Simulation summary

When planar-constrained hexagonal h-AlN with 8.33% of the cations replaced by Gd (Al₄₄Gd₄N₄₈ SQS supercell, one configuration, coherent with wurtzite (0001) at 0% biaxial strain) is calculated with r2SCAN+rVV10, the volume per cation site is 19.83 Å³, the c/a ratio is 1.439 and the mean in-plane stress (positive if tensile) is -29.6 GPa.
When Ba/Mo co-substituted Pca2₁ HfO₂ (Ba on 6.25% of cation sites, Mo on 6.25% of cation sites) (no applied stress, one SQS realization with cell contents Hf₂₈Ba₂Mo₂O₆₄) is calculated with r2SCAN+rVV10, the volume per cation site is 34.17 Å³ and the mean polar displacement of the anions from their fluorite sites is 0.265 Å.
We ran r2SCAN+rVV10 on rock-salt Al₀.₆₇Sc₀.₃₃N doped with 50 at.% Ga (cation basis) (no applied stress, one SQS realization with cell contents Ga₂₄Sc₁₆Al₈N₄₈) and found that its volume per cation site is 19.74 Å³.
When polar orthorhombic (Pca21) Hf0.5Zr0.5O2 with Ga on 6.25% of the cation sites and compensating vacancies on 1.56% of the O sites ((111) film at -1% biaxial strain, one quasi-random Hf15Zr15Ga2O63 cell, uniform polarization reversal through the tetragonal structure) is calculated with r2SCAN+rVV10 (remark: the tetragonal structure is distorted), the volume per cation site (at the transition state) is 33.41 Å³ and the computed band gap (at the transition state) is 4.02 eV.
We ran r2SCAN+rVV10 on antipolar orthorhombic (Pbca) HfO2 with Ce on 6.25% of the cation sites, with the dopants filling adjacent cation planes in turn, normal to the polar phase's c axis (unstrained Hf₃₀Ce₂O₆₄ supercell) and found that its volume per cation site is 33.38 Å³.
We ran r2SCAN+rVV10 on layered h-Al₀.₇₅Sc₀.₂₅N (constrained flat) doped with 4.17 cat.% Mg and with O on 4.17% of the anion sites (no applied stress, one SQS realization with cell contents Al₃₄Sc₁₂Mg₂N₄₆O₂) and found that its volume per cation site is 21.33 Å³ and its c/a ratio is 1.256.
When Sc/Nb co-substituted Pca2₁ HfO₂ (Sc on 12.5% of cation sites, Nb on 12.5% of cation sites) (unstressed, a single quasi-random Hf₂₄Sc₄Nb₄O₆₄ supercell, uniform P reversal in which polar and spacer layers trade places) is calculated with r2SCAN+rVV10, the volume per cation site (at the transition state) is 34.68 Å³ and the computed band gap (at the transition state) is 3.84 eV.
When antipolar orthorhombic (Pbca) ZrO₂ doped with 9.38 cat.% Mg, charge-compensated by oxygen vacancies on 4.69% of the O sites (no applied stress, one SQS realization with cell contents Zr₂₉Mg₃O₆₁) is calculated with r2SCAN+rVV10, the volume per cation site is 33.49 Å³.
When Pca2₁ HfO₂ ((001) film, ε_xx = ε_yy = -1%, lowest unconstrained switching pathway found, 32 f.u. switched) is calculated with r2SCAN+rVV10, the volume per cation site (at the transition state) is 32.74 Å³ and the computed band gap (at the transition state) is 5.06 eV.
When antipolar orthorhombic (Pbca) Hf₀.₅Zr₀.₅O₂ doped with 9.38 cat.% Sr, charge-compensated by oxygen vacancies on 4.69% of the O sites (no applied stress, one SQS realization with cell contents Zr₁₅Hf₁₄Sr₃O₆₁) is calculated with r2SCAN+rVV10, the volume per cation site is 34.33 Å³.
We ran r2SCAN+rVV10 on polar orthorhombic (Pca21) ZrO2 with Sr on 3.12% of the cation sites and compensating vacancies on 1.56% of the O sites (clamped to the polar phase's (001) plane at +2% biaxial strain, in its own lowest orientation, one quasi-random Zr31SrO63 cell) and found that its volume per cation site is 34.86 Å³ and its mean in-plane stress (positive if tensile) is 5.4 GPa.
We ran r2SCAN+rVV10 on wurtzite GaN doped with 8.33% Lu on the cation sites ((0001) film, +1% biaxial strain, one Ga₄₄Lu₄N₄₈ SQS, lowest-barrier unconstrained switching path found, 48 f.u.) and found that its volume per cation site (at the transition state) is 24.05 Å³, its c/a ratio (at the transition state) is 1.613 and its computed band gap (at the transition state) is 2.06 eV.
When wurtzite GaN doped with 16.7% Sc on the cation sites ((0001) film, +1% biaxial strain, one Ga₄₀Sc₈N₄₈ SQS, lowest-barrier unconstrained switching path found, 48 f.u.) is calculated with r2SCAN+rVV10, the volume per cation site (at the transition state) is 24.16 Å³, the c/a ratio (at the transition state) is 1.600 and the computed band gap (at the transition state) is 2.34 eV.
We ran r2SCAN+rVV10 on La/Ta co-substituted Pca2₁ ZrO₂ (La on 12.5% of cation sites, Ta on 12.5% of cation sites) (stress-free, single Zr₂₄La₄Ta₄O₆₄ special quasirandom structure, collective polarization reversal through the nonpolar tetragonal intermediate) (remark: the polar phase is strongly distorted) and found that its volume per cation site (at the transition state) is 35.25 Å³ and its computed band gap (at the transition state) is 4.25 eV.
We ran r2SCAN+rVV10 on Ba-doped monoclinic ZrO₂ (P21/c) with Ba on 3.12% of cation sites and charge-compensating vacancies on 1.56% of O sites (lattice-matched to the polar phase's (001) plane under +2% biaxial strain, own minimum-energy orientation, cation disorder from a single Zr₃₁BaO₆₃ SQS) and found that its volume per cation site is 35.51 Å³ and its mean in-plane stress (positive if tensile) is -0.5 GPa.
We ran r2SCAN+rVV10 on sphalerite-type GaN with In occupying 41.7% of the cation sublattice (no applied stress, one SQS realization with cell contents Ga₂₈In₂₀N₄₈) and found that its volume per cation site is 25.82 Å³.